First-principles data

## Mg3BN3 (P4/mmm, #123), strontium at the magnesium position (Sr_Mg) (4-fold site), substitution level 1/12
MACE-MPA-0 (machine-learned potential) results
substitution energy: 1.43 eV

## 1T-SnSe2, phosphorus at the selenium position (P_Se), substitution level 1/18
DFT-r2SCAN results
remark: doubtful: it includes the strain energy of another functional's geometry
substitution energy: 2.15 eV

## C14 Laves phase Tc2Sc, zirconium at the scandium position (Zr_Sc), substitution level 1/12
r2SCAN+SOC results
substitution energy: -0.13 eV

## AgNiRu2 (Cmmm, #65), iridium at the ruthenium position (Ir_Ru), substitution level 1/18
DFT-r2SCAN results
substitution energy: -0.22 eV

## Pd2Sb (Cc), Ge substituting for Sb (9-fold site), 1 in 12
DFT-PBEsol results
substitution energy: -0.15 eV

## B11 AgTi (P4/nmm, #129), antimony at the titanium position (Sb_Ti), substitution level 1/16
SOGGA results
remark: doubtful: it includes the strain energy of another functional's geometry
substitution energy: -0.42 eV

## NbBiO4 (P-1, #2), molybdenum at the bismuth position (Mo_Bi) (6-fold site), substitution level 1/4
DFT-HSE06 results
substitution energy: -0.31 eV

## Rb2TeCl2Br4 (I4/m, #87), antimony at the tellurium position (Sb_Te), substitution level 1/4
DFT-PBEsol results
substitution energy: -0.43 eV